Calculations on Al2 C2 Tb1 (space group No. 164) with r2SCAN meta-GGA yield a formation energy of -0.43 eV/atom. With r²SCAN+rVV10, we obtain for S1 Se2 (space group No. 5) (temperature: 300) a lattice thermal conductivity along c at 300 K by the Boltzmann equation in r2SCAN of 3.81 W/(m K). With DFT (PBEsol), we obtain for LaZnGa2AlP4O (space group P63mc) a shear modulus of 52 GPa and a Young's modulus of 130 GPa. Calculations on lutetium borate (LuBO3) (space group No. 176) with PBE0, of the electrons alone, at long wavelengths yield a refractive index of 1.733 and a birefringence of 0.001. With r2SCAN meta-GGA, we obtain for Ba1 K1 Nb2 O6 (space group No. 225) a bulk modulus of 192 GPa. Calculations on Bi2 Nb3 Te5 (space group No. 160) with r²SCAN's bands fitted to HSE06's (with spin-orbit coupling) yield a band gap of the bands used, in HSE06 with spin-orbit coupling of 0.76 eV. Calculations on Mg1 O6 Sr1 Te2 (space group No. 62) with r2SCAN meta-GGA yield an energy above competing phases of 17 meV/atom. With DFT-LDA, we obtain for Ge2 Li3 Sn1 (space group No. 63) (compare: mixture) a volume in LDA of 17.47 Å³ per atom and a formation energy in LDA of -0.280 eV per atom.